Y5Rh2Te (I4/mcm) / r²SCAN / bulk resistivity times mean free path along the axis where the product is largest 33.2 ×10⁻¹⁶ Ω m²
Ni4In2N (I4/mmm, no. 139) / r²SCAN / bulk resistivity times mean free path along the axis where the product is largest 26.2 ×10⁻¹⁶ Ω m² / transport spin polarisation 2 %
SrRh6SbAs3 (P-6m2, no. 187) / r²SCAN / bulk resistivity times mean free path along the axis where the product is largest 21.9 ×10⁻¹⁶ Ω m²
LaNiZr2N4 (Cmcm, no. 63) / r²SCAN / bulk resistivity times mean free path along the axis where the product is largest 91.0 ×10⁻¹⁶ Ω m² / transport spin polarisation -83 %
Ag3AuF12 (P-1) / r²SCAN / bulk resistivity times mean free path along the axis where the product is largest 722 ×10⁻¹⁶ Ω m² / transport spin polarisation 59 %
Li2ZnSn2 (I41/amd, no. 141) / r²SCAN / bulk resistivity times mean free path along the axis where the product is largest 85.5 ×10⁻¹⁶ Ω m²
Y8RhIn3 (P63mc, no. 186) / r²SCAN / bulk resistivity times mean free path along the axis where the product is largest 883 ×10⁻¹⁶ Ω m²
Ca4LaS5 (I4/mmm, no. 139) / r²SCAN / bulk resistivity times mean free path along the axis where the product is largest 403 ×10⁻¹⁶ Ω m²
La2PdGe3 (Fmmm, no. 69) / r²SCAN / bulk resistivity times mean free path along the axis where the product is largest 30.0 ×10⁻¹⁶ Ω m²
Sc6GeAs5 (C2/m, no. 12) / r²SCAN / bulk resistivity times mean free path along the axis where the product is largest 33.4 ×10⁻¹⁶ Ω m²
Mg2RuIn (Immm) / r²SCAN / bulk resistivity times mean free path along the axis where the product is largest 45.9 ×10⁻¹⁶ Ω m²
Fe2Pt8Zn (C2/m, no. 12) / r²SCAN / bulk resistivity times mean free path along the axis where the product is largest 18.4 ×10⁻¹⁶ Ω m² / transport spin polarisation 39 %